Simulation summary

Within PBEsol, Ru-for-Mo substitution at the CSL interface of tetragonal MoSi$_{2}$(110) and TiN(111) (Ti-terminated) (Γ = 1/0.71 atoms/nm², 4:9 interface supercell, twisted by 0.1°, TiN lattice strained 0.9% and 0.6%) (remark: the same calculation in r2SCAN missed its lab check; an idealized interface, with no sites tried inside the TiN; the conductor would break within itself first) is found to have a Rice-Wang change in the work of separation per solute atom (negative if embrittling) (solute on the TiN fracture surface) of 2.32 eV.